According to r2SCAN, Hg2WTe2O8 in P-1 has a net spin moment of 0.00 μB per atom.
At the PBEsol level, PdAsS in P2_13 shows a net spin moment of 0.00 μB per atom.
At the r2SCAN level, thulium platinum silicide (TmPt2Si2) in I4/mmm (remark: 4f moments left out) shows a net spin moment of 0.00 μB per atom.
At the r2SCAN level, Li12BaSn in Fm-3c shows a net spin moment of 0.12 μB per atom.